Compound & Space group & System & Method & Remark & E$_{f}$ [eV] \\
\hline
SrPd5 & P6/mmm & neutral O interstitial, 36-atom cell, Pd-rich & LDA & - & -1.03 \\
Na$_{2}$FBr & R$\bar{3}$m & neutral Na interstitial (Na$_\text{i}$), 52-atom cell, from the pure elements & PBEsol & - & 1.83 \\
ZrHfO$_{4}$ & P$\bar{4}$m2 & neutral Hf interstitial (Hf$_\text{i}$), 24-atom cell, from the pure elements & r2SCAN & doubtful: it includes the strain energy of another functional's geometry & 4.45 \\
rutile ruthenium(IV) oxide & - & neutral O-site vacancy (V$_\text{O}$), 24-atom cell, Ru-rich & PET-OMAD-S (machine-learned potential) & - & 2.06 \\
Ti5Ge3 & P63/mcm & neutral H interstitial, 32-atom cell, Ti-rich & LDA & - & -0.89 \\
YAl$_{2}$N$_{3}$ & P$\bar{3}$m1 & neutral Y on the Al site (Y$_\text{Al}$), 24-atom cell, from the pure elements & PBEsol & doubtful: it includes the strain energy of another functional's geometry & -0.21 \\
stannite-type copper zinc germanium sulfide & - & neutral Zn-site vacancy (V$_\text{Zn}$), 32-atom cell, from the pure elements & PET-OMat-S (machine-learned potential) & - & 1.95 \\
Pt$_{2}$CuAl & P4/mmm & neutral Cu-site vacancy (V$_\text{Cu}$), 32-atom cell, from the pure elements & PBEsol & - & 1.38 \\
Sc$_{3}$InN$_{4}$ & Pmmm & neutral Li interstitial (Li$_\text{i}$), 32-atom cell, from the pure elements & LDA & doubtful: it includes the strain energy of another functional's geometry & 1.76 \\
Cd$_{4}$HgSe$_{2}$Te$_{3}$ & Imm2 & neutral Hg on the Cd site (Hg$_\text{Cd}$) (site 2 of 4), 30-atom cell, from the pure elements & PBEsol & - & 0.61 \\
In$_{2}$PSb & P3m1 & neutral Sb on the P site (Sb$_\text{P}$), 36-atom cell, from the pure elements & PET-OMat-S+D3(BJ) (machine-learned potential) & - & 0.11 \\
Nb3C2I & P-3m1 & neutral B interstitial, 24-atom cell, from the pure elements & LDA & doubtful: it includes the strain energy of another functional's geometry & 1.95 \\
SrCaCu$_{10}$ & P6/mmm & neutral Cu-site vacancy (V$_\text{Cu}$) (site 1 of 3), 36-atom cell, from the pure elements & PBE & - & 0.81 \\
HfVN$_{2}$ & P$\bar{6}$m2 & neutral Hf interstitial (Hf$_\text{i}$), 32-atom cell, from the pure elements & PBEsol & - & 4.72 \\
GeSi$_{2}$N$_{4}$ & Pm & neutral Ge-site vacancy (V$_\text{Ge}$) (site 1 of 2), 28-atom cell, from the pure elements & r2SCAN & doubtful: it includes the strain energy of another functional's geometry & 8.80 \\
Al$_{2}$Ga$_{2}$PSb$_{3}$ & Amm2 & neutral Ga on the Al site (Ga$_\text{Al}$) (next to 2 P and 2 Sb), 32-atom cell, from the pure elements & LDA & doubtful: it includes the strain energy of another functional's geometry & 0.28 \\
CaYPS & Pmmm & neutral Ca vacancy, under -1.6% of biaxial strain in the (100) plane (on the ordered crystal's own axes), 32-atom cell, from the pure elements & PET-OMAD-S (machine-learned potential) & - & 5.00 \\
defect chalcopyrite zinc indium selenide & - & neutral O interstitial (O$_\text{i}$), under -1% of biaxial strain in the (001) plane, 35-atom cell, from the pure elements & LDA & doubtful: it includes the strain energy of another functional's geometry & -0.65 \\
Al$_{2}$AsSb & R3m & neutral Sb on the As site (Sb$_\text{As}$), 28-atom cell, from the pure elements & PBE & - & 0.52 \\
hP12-WB2 & P63/mmc & neutral B interstitial, 48-atom cell, B-rich & r²SCAN+rVV10 & doubtful: it includes the strain energy of another functional's geometry & 3.38 \\
wurtzite gallium nitride & P6$_{3}$mc & neutral Ga-site vacancy (V$_\text{Ga}$), 36-atom cell, N-rich & MACE-MPA-0 (machine-learned potential) & - & 4.85 \\
VIr$_{3}$ & I4/mmm & neutral Ir on the vanadium site (Ir$_\text{V}$), 32-atom cell, Ir-rich & SevenNet-0 (machine-learned potential) & - & 0.28 \\
SnGe4Si & C2 & neutral Li interstitial, 24-atom cell, from the pure elements & PBE & - & -0.07 \\
GeSi$_{3}$O$_{8}$ & Immm & neutral Ge on the Si site (Ge$_\text{Si}$) (site 2 of 2), 48-atom cell, from the pure elements & LDA & doubtful: it includes the strain energy of another functional's geometry & 3.27 \\
Li$_{2}$TaSbO$_{6}$ & R3 & neutral Sb-site vacancy (V$_\text{Sb}$), 40-atom cell, from the pure elements & LDA & doubtful & 14.30 \\
GeSb$_{2}$Se$_{4}$ & - & neutral Sb-site vacancy (V$_\text{Sb}$) (site 1 of 2) in a sheet, 28-atom cell, from the pure elements & rev-vdW-DF2 & doubtful & 0.96 \\
TaNbO$_{5}$ & P2$_{1}$/m & neutral Nb interstitial (Nb$_\text{i}$), 28-atom cell, from the pure elements & MACE-MPA-0+D3(BJ) (machine-learned potential) & - & 1.19 \\
Mg$_{5}$CdO$_{6}$ & C2/m & neutral Mg-site vacancy (V$_\text{Mg}$) (site 2 of 3), 36-atom cell, from the pure elements & PBE & - & 7.53 \\
L12 PtAu$_{3}$ & - & neutral Au-site vacancy (V$_\text{Au}$), 32-atom cell, Pt-rich & PBEsol & doubtful & 1.09 \\
zinc-blende gallium antimonide & - & neutral Ga-site vacancy (V$_\text{Ga}$), 32-atom cell, Ga-rich & PET-MAD-S 1.6+D3(BJ) (machine-learned potential) & - & 2.26 \\
Ba$_{7}$Ga$_{4}$As$_{9}$ & Pmmn & neutral Ba-site vacancy (V$_\text{Ba}$) (7-fold site), 40-atom cell, from the pure elements & r2SCAN & doubtful: it includes the strain energy of another functional's geometry & 4.70 \\
GeBi4Te7 & P-3m1 & neutral Te vacancy (site 1 of 4), 36-atom cell, from the pure elements & r²SCAN+rVV10 & - & 1.82 \\